First-principles data

Formula, Case, Functional, Remark, Result
gaseous SrI, name: strontium monoiodide, ωB97M-V//ωB97X-D3(BJ), not checked against measurements; the neutral has a lower form, vertical ionisation energy (VIE) 5.49 eV; adiabatic ionization potential 5.53 eV; electron affinity (adiabatic) 1.32 eV
bare Cu(111), "reaction Hf(OtBu)4 → C16H35HfO4* + H* (by C-H scission; Hf(OtBu)4 = tetrakis(tert-butoxo)hafnium) at a full inhibitor layer of ethanol (bound by EtOH → C2H5O* + ½ H2; 4.7 per nm²), less one molecule per cell,, 1.48 nm² cell, gas at 10 Pa", transition-state theory on r2SCAN+rVV10, "not checked against measurements; the inhibitors move aside, over an unknown barrier; with estimated vibrations", log10 of the pre-exponential factor for the reaction from the adsorbed state in s⁻¹ at 250 °C 11.6; log10(k/s⁻¹) from the adsorbed state at 250 °C -1.7
adsorbed CH3O on Ru(0001), -, r2SCAN+rVV10//rev-vdW-DF2, the same calculation in rev-vdW-DF2 missed its lab check, "formation energy E_f with respect to gaseous CH4, H2O and H2 0.32 eV"
the reaction cyclo[CH(O)CHCHCHCH]* + O* → cyclo[CCH(O)CHCHCH]* + OH* on Rh(211), -, rev-vdW-DF2, not checked against measurements, ΔrE for separately adsorbed species -0.10 eV
pair of neutral Zr and Ba atoms in vacuum, "most stable electronic state found, E = 0 for the dissociated atoms", scalar-relativistic PBE0, not checked against measurements, interaction energy ΔE_int at 2.4 Å -0.359 eV; interaction energy ΔE_int at 2.6 Å -0.959 eV
amorphous Hf0.5Zr0.5O2 on amorphous SiO2, O atom (bonded to 2 Si at 1.70 to 1.71 Å and 1 Zr at 2.36 Å; 1.4 Å into the amorphous SiO2 from the interface) in a stack, HSE06, one small model of the interface, ground-state intrinsic atomic orbital charge q_IAO of O -0.89 e
amorphous oxide with a metal composition of In:Ga:Zn = 2:1:3, "Zn atom (bonded to 4 O; 3.70 Å from the defect) at an O vacancy holding one H (charge -1; as H on metal; the missing O was bonded to 1 In, 1 Ga and 2 Zn; nearest metals In at 1.9 Å, Ga at 1.9 Å, Zn at 2.4 Å, Zn at 2.4 Å and Zn at 3.4 Å)", HSE06 on r2SCAN geometries, "such values missed their lab check; a learned potential made the glass; it may ionize in a larger cell; metals trap two of the electrons, and in HSE06 such forms are almost never as stable as charge +1", QCC C_Q for Zn-67 -21.7 MHz
"scission of a ring bond in cyclo[CCCH2CHCCCHCH2]*, yielding CCHCH2CCCH2CHC*, on Ir(211)", -, rev-vdW-DF2, this method missed its lab check, activation energy from the adsorbed reactant 0.94 eV